WC gives a film, in (11-20) orientation, of barium disilicide (about 10 Å thick, with La for the outermost Ba) a work function of 3.87 eV.
LDA gives the (110) surface plane of ordered CdS0.5Se0.5 (P4/mmm, tetragonal) (8.3 Å film) a work function of 5.27 eV.